WTa₂N₃ in R32 was studied in DFT-r2SCAN, where its D_calc equals 15.33 g cm⁻³, its mean nearest-neighbour distance equals 2.213 Å, its unit-cell parameter a equals 5.056 Å, its unit cell dimension c equals 8.629 Å, its mean separation ⟨d⟩ between tungsten and its 6 closest neighbors equals 2.217 Å and its mean separation ⟨d⟩ between tantalum and its 6 closest neighbors equals 2.215 Å.
Within DFT-r2SCAN, YAuOS in R-3m is found to have a D_calc of 7.945 g cm⁻³, a mean nearest-neighbour distance of 2.437 Å, a unit-cell parameter a of 3.841 Å, a unit cell dimension c of 32.78 Å and a mean Au-site bond distance (CN = 7) of 2.764 Å.
VSn2S5Se in P3m1 was studied in rVV10, where its D_calc equals 4.345 g cm⁻³, its mean nearest-neighbour distance equals 2.560 Å, its unit-cell parameter a equals 3.642 Å, its unit cell dimension c equals 17.55 Å and its mean V-site bond distance (CN = 6) equals 2.519 Å.
Sn₅SSe₃Te in R3m was studied in DFT-r2SCAN, where its D_calc equals 5.823 g cm⁻³, its mean nearest-neighbour distance equals 2.894 Å, its unit-cell parameter a equals 4.261 Å, its unit cell dimension c equals 53.87 Å and its mean Sn-site bond distance (CN = 6) equals 3.055 Å.
ordered Zn₀.₅Hg₀.₅Se in Cm was studied in DFT-r2SCAN, where its D_calc equals 6.780 g cm⁻³, its mean nearest-neighbour distance equals 2.512 Å, its unit-cell parameter a equals 15.46 Å, its b-axis length equals 4.159 Å, its unit cell dimension c equals 7.269 Å and its cell angle beta (conventional cell) equals 117.4 degrees.
Within DFT-PBEsol, NaLiSn2F6 in R3 is found to have a D_calc of 4.160 g cm⁻³, a mean nearest-neighbour distance of 2.085 Å, a unit-cell parameter a of 5.955 Å, a unit cell dimension c of 14.87 Å and a mean F-site bond distance (CN = 4) of 2.306 Å.
Within DFT-r2SCAN, CdZnSSe in R3m is found to have a D_calc of 4.986 g cm⁻³, a mean nearest-neighbour distance of 2.414 Å, a unit-cell parameter a of 4.078 Å, a unit cell dimension c of 20.03 Å and a mean Cd-site bond distance (CN = 4) of 2.558 Å.
NbZr₂CN in C2 was studied in DFT-r2SCAN, where its D_calc equals 7.085 g cm⁻³, its mean nearest-neighbour distance equals 2.222 Å, its unit-cell parameter a equals 9.731 Å, its b-axis length equals 5.624 Å, its unit cell dimension c equals 6.147 Å and its cell angle beta (conventional cell) equals 122.9 degrees.
Ba2ScAsS2O4 in I4/mmm was studied in DFT-r2SCAN, where its D_calc equals 5.242 g cm⁻³, its mean nearest-neighbour distance equals 2.230 Å, its unit-cell parameter a equals 5.861 Å, its unit cell dimension c equals 9.638 Å, its mean separation ⟨d⟩ between oxygen and its 2 closest neighbors equals 2.072 Å and its mean separation ⟨d⟩ between sulfur and its 2 closest neighbors equals 2.409 Å.
ordered Na₀.₅Li₀.₅Br in P4/mmm was studied in DFT-PBEsol, where its D_calc equals 3.393 g cm⁻³, its mean nearest-neighbour distance equals 2.852 Å, its mean separation ⟨d⟩ between sodium and its 6 closest neighbors equals 2.853 Å and its mean separation ⟨d⟩ between lithium and its 6 closest neighbors equals 2.853 Å.
Ni₂TaHf₃ in Fmm2 was studied in DFT-r2SCAN, where its D_calc equals 13.57 g cm⁻³, its mean nearest-neighbour distance equals 2.642 Å, its unit-cell parameter a equals 5.096 Å, its b-axis length equals 9.022 Å, its unit cell dimension c equals 8.878 Å and its mean Hf-site bond distance (CN = 15) equals 3.078 Å.
Within DFT-r2SCAN, Lu5ScWO12 in P1 is found to have a D_calc of 9.022 g cm⁻³, a mean nearest-neighbour distance of 2.043 Å, a unit-cell parameter a of 6.214 Å, a b-axis length of 6.301 Å, a unit cell dimension c of 6.344 Å and a mean Sc-site bond distance (CN = 7) of 2.275 Å.